First-principles data

Gd2PdAl4Si2 [I4/mmm] was studied in r2SCAN meta-GGA, where its magnetic moment equals 1.59 μB per atom.

Within DFT (PBEsol), Li4MnPd5 [P4/mmm] (remark: not the ground state) is found to have a bulk modulus of 95 GPa.

Within SevenNet-0 (machine-learned potential), VMnAl2 [P4/mmm] is found to have a shear modulus (Hill average) of 36.94 GPa, a Young's modulus (Hill average) of 100.6 GPa, an elastic constant C11 of 186.1 GPa, an elastic constant C12 of 90.33 GPa, an elastic constant C13 of 105.9 GPa and an elastic constant C33 of 128.0 GPa.

Sc3AlGaN5 [Imm2] was studied in r2SCAN meta-GGA, where its electron effective mass equals 0.38 electron masses.

Within DFT (PBEsol), CsK5P2 [P3m1] is found to have an elastic constant C33 of 30.92 GPa, an elastic constant C44 of 5.18 GPa, a Poisson's ratio (Hill average) of 0.328, a longitudinal speed of sound in a polycrystal of 3.168 km/s, a transverse speed of sound in a polycrystal of 1.602 km/s and an elastic Debye temperature of 162.6 K.

Within rev-vdW-DF2, SnGe3Se3Te [Pm] is found to have a volume of 25.9 Å³ per atom.

Within DFT (PBEsol), GaAlO3 [R3m] is found to have a formation energy of -2.51 eV per atom.

Within DFT (PBEsol), CsMg2Be2As3 [Pmmm] is found to have a volume of 22.6 Å³ per atom.

YBiO2Se [Cmcm] (-1.2% biaxial strain in the (100) plane) was studied in mBJ, where its calculated smallest direct gap equals 2.747 eV.

Within r2SCAN+rVV10, MnNiSeS [Pmm2] (+2% uniaxial strain along [010]) is found to have a longest distance from Ni to its first shell of neighbours of 2.571 Å and a mean transverse strain of -0.639 %.

La3CuHfSe7 [P63] was studied in AM05 (remark: doubtful: it includes the strain energy of another functional's geometry), where its formation energy equals -1.60 eV per atom.

Within r2SCAN+D3(BJ), MgAu2F12 [P-4m2] (at 1 GPa) is found to have a lattice constant a of 5.875 Å, a lattice constant c of 6.299 Å, a density of 4.935 g/cm³, a mean distance to the nearest neighbour of 1.943 Å, a shortest distance from F to its first shell of neighbours of 1.900 Å and a longest distance from F to its first shell of neighbours of 1.930 Å.

Within DFT (PBEsol), Zr3NbMg2C2 [P3m1] is found to have a bulk modulus of 96 GPa.

Within r2SCAN meta-GGA, Ta3Si5C8 [P3m1] is found to have a volume of 11.8 Å³ per atom.

Within PBEsol+DMFT, NbRu2Li [Fm-3m] is found to have a largest lasting moment of a d shell in the paramagnet of 0.084 μB, a largest instantaneous moment of a d shell of 1.694 μB and a mass enhancement of the quasiparticles of 1.140.

KNaPuCl6 [Cm] was studied in optB86b-vdW+U, where its magnetic moment equals 0.44 μB per atom.